First-principles data

Compound; Symmetry; Case; measured; Method; Remark; Result
Mg2Si; P4/nmm; neutral Mg-on-Si antisite, 24-atom cell; -; rSCAN; doubtful; electronic density of states near the Fermi level (within about 0.4 eV) 0.296 states/eV per atom
PtTiSr2O6(100); No. 87; 11.0 Å film; -; hybrid DFT (HSE06); -; "mean nearest-neighbour distance 2.008 Å; distance between the top and bottom atomic planes of the slab 10.60 Å; closest atom–atom distance 1.730 Å"
SnSO5; No. 15; -; -; DFT (r2SCAN); -; average volume per atom 13.2 Å^3/atom
MnHfAs2O8; I-4m2; neutral O vacancy (3-fold site), 36-atom cell, from the pure elements; -; DFT (PBEsol); not the ground state; formation energy E_f 2.21 eV
NiRh3(111); No. 221; 10.7 Å film; -; hybrid DFT (HSE06); doubtful: it includes the strain energy of another functional's geometry; E_surf 1.69 J/m²
Pb6S5Te; No. 164; neutral Vac_Pb (site 2 of 3), 36-atom cell; -; ωB97X; doubtful: a hybrid seldom loses a moment, so this one has probably kept a false state from its start; "calculated maximum bandgap in the neighbourhood of the Fermi energy 2.178 eV; calculated energy gap between occupied and unoccupied states 2.178 eV; net spin magnetisation per cell 0.000 Bohr magnetons; highest spin magnetic moment among all atomic sites 0.000 Bohr magnetons"
ordered In0.625Al0.375As; No. 6; neutral Vac_In (site 5 of 5), 32-atom cell, from the pure elements; -; hybrid DFT (HSE06); doubtful: it includes the strain energy of another functional's geometry; formation energy E_f 4.22 eV
ScIn5N6; P3m1; neutral In vacancy (site 4 of 5), 36-atom cell; -; r2SCAN0; -; "calculated maximum bandgap in the neighbourhood of the Fermi energy 1.410 eV; calculated energy gap between occupied and unoccupied states 1.410 eV; net spin magnetisation per cell 3 Bohr magnetons; highest spin magnetic moment among all atomic sites 0.636 Bohr magnetons"
AuPtCa2(010); No. 11; 8.8 Å film; -; SCAN+rVV10; doubtful: it includes the strain energy of another functional's geometry; E_surf 1.05 J/m²
NaO; P63/mmc; -; -; DFT (PBEsol); doubtful; harmonic average of the effective mass of holes over crystal directions 1.948 m_e
Sn3Ge9Si2; No. 1; neutral Vac_Si (site 2 of 2), 28-atom cell; -; TPSS; -; calculated energy gap between occupied and unoccupied states 0.000 eV
WRu3Ge4; R3; -; -; DFT (r2SCAN); -; "a 6.924 Å; c 8.441 Å; density 11.05 g/cm³; mean nearest-neighbour distance 2.451 Å; mean W–neighbor distance (13 nearest neighbors) 2.796 Å"
CoAl6Si2; P31m; -; -; hybrid DFT (HSE06); -; electronic density of states near the Fermi level (within about 0.4 eV) 0.194 states/eV per atom
NiLaP; No. 194; Se_P, 1 in 12; -; DFT-LDA; -; electronic density of states near the Fermi level (within about 0.4 eV) 0.617 states/eV per atom
RuCs4O4(001); No. 87; 5.9 Å film; -; BEEF-vdW; "not the ground state; doubtful: it includes the strain energy of another functional's geometry"; E_surf 0.19 J/m²
GaP; No. 136; -; GaP (F-43m): band gap 2.3 eV (p-type); r2SCAN-L; -; calculated energy band gap 1.36 eV
YHBrI; -; neutral Vac_Br in a sheet, 36-atom cell; -; r2SCAN+rVV10; doubtful; E_vac − E_CBM 3.24 eV
ordered Cu2CdSiTe0.5Se3.5; No. 8; -; -; PET-MAD-S 1.6 (machine-learned potential); -; average volume per atom 23.5 Å^3/atom
LaZn2GaGe; Imm2; (010) surface, 8.6 Å film; -; r2SCAN+SOC; doubtful: it includes the strain energy of another functional's geometry; E_surf 0.94 J/m²
LaPS; No. 62; Ge_P, 1 in 8; -; PET-OMat-S (machine-learned potential); -; substitution energy E_sub 0.81 eV
SrScAs; I4/mmm; (100) surface, 4.4 Å film; -; hybrid DFT (HSE06); doubtful: it includes the strain energy of another functional's geometry; E_surf 0.78 J/m²
ordered Mg0.2Cd0.8Se(100); No. 82; 14.4 Å film; -; BEEF-vdW; doubtful: it includes the strain energy of another functional's geometry; E_surf 0.61 J/m²
Ba2SiS4; No. 40; Sb_Si, 1 in 4; -; HSE12; -; "calculated maximum bandgap in the neighbourhood of the Fermi energy 1.446 eV; calculated energy gap between occupied and unoccupied states 1.309 eV; net spin magnetisation per cell 1 Bohr magnetons; highest spin magnetic moment among all atomic sites 0.265 Bohr magnetons"
CuTi10Sb5; No. 5; W_Ti (6-fold site), 1 in 20; -; HSEsol; -; electronic density of states near the Fermi level (within about 0.4 eV) 0.533 states/eV per atom